{"formula": "hexagonal GaN", "case": "manganese–boron defect pair (MnGa–BGa), charge +2, spin 1, about Cs symmetry, nucleus: N with 1 Mn at 1.69 Å and 2 Ga at 2.00 Å, 1.69 Å from the atom with the most spin", "xc": "DD-PBE0 on HSE06 geometries", "a_iso(¹⁴N) [MHz]": -2.98, "¹⁴N anisotropic hyperfine constant b (A∥ = a + 2b) [MHz]": -1.78, "quadrupolar coupling constant C_Q for nitrogen-14 [MHz]": 0.79, "atomic spin population (Voronoi partitioning) [electrons]": -0.038}
{"formula": "c-BN", "case": "oxygen–carbon defect pair (ON–CN), charge +1, spin 1/2, about C1 symmetry, nucleus: N with 4 B at 1.56 to 1.59 Å, 2.5 Å from the atom with the most spin", "xc": "PBEsol on HSE06 geometries", "a_iso(¹⁴N) [MHz]": 4.67, "¹⁴N anisotropic hyperfine constant b (A∥ = a + 2b) [MHz]": 3.48, "quadrupolar coupling constant C_Q for nitrogen-14 [MHz]": 0.36, "atomic spin population (Voronoi partitioning) [electrons]": 0.056}
{"formula": "wurtzite AlN", "case": "nitrogen–yttrium defect pair (N_i–Y_Al), charge 0, spin 1/2, about Cs symmetry, nucleus: N with 4 Al at 1.88 to 1.91 Å, 2.79 Å from the atom with the most spin, mean of 2 alike", "xc": "DD-PBE0 on HSE06 geometries", "a_iso(¹⁴N) [MHz]": 5.57, "¹⁴N anisotropic hyperfine constant b (A∥ = a + 2b) [MHz]": 1.54, "quadrupolar coupling constant C_Q for nitrogen-14 [MHz]": 0.42, "atomic spin population (Voronoi partitioning) [electrons]": 0.027}
{"formula": "beta-Si3N4", "case": "hafnium–boron defect pair (HfSi–BSi), charge 0, spin 1/2, about Cs symmetry, nucleus: N with 3 Si at 1.75 to 1.76 Å, 2.82 Å from the atom with the most spin, mean of 2 alike", "xc": "r2SCAN on HSE06 geometries", "remark": "in a test radical the isotropic part was over 25% off the all-electron value", "a_iso(¹⁴N) [MHz]": 7.70, "¹⁴N anisotropic hyperfine constant b (A∥ = a + 2b) [MHz]": 4.75}
{"formula": "ferroelectric orthorhombic HfO2", "case": "nitrogen–nitrogen defect pair (NO–NO), charge -1, spin 1/2, on the O site with 3 Hf at a mean 2.10 Å and the O site with 4 Hf at a mean 2.18 Å, about C1 symmetry, nucleus: N with 3 Hf at 2.10 to 2.17 Å, part of the defect and with the most spin", "xc": "r2SCAN on HSE06 geometries", "remark": "this charge is never the stable one; the electron may be partly the host's own; in a test radical the isotropic part was over 25% off the all-electron value", "a_iso(¹⁴N) [MHz]": 42.8, "¹⁴N anisotropic hyperfine constant b (A∥ = a + 2b) [MHz]": 36.0}
{"formula": "rock-salt MgO", "case": "nitrogen–gallium defect pair (NO–GaMg), charge +1, spin 1/2, about C2v symmetry, nucleus: N with 1 Ga at 1.99 Å and 5 Mg at 2.17 to 2.22 Å, part of the defect and with the most spin", "xc": "DD-PBE0 on HSE06 geometries", "a_iso(¹⁴N) [MHz]": 15.8, "¹⁴N anisotropic hyperfine constant b (A∥ = a + 2b) [MHz]": 36.8, "quadrupolar coupling constant C_Q for nitrogen-14 [MHz]": 6.30, "atomic spin population (Voronoi partitioning) [electrons]": 0.806}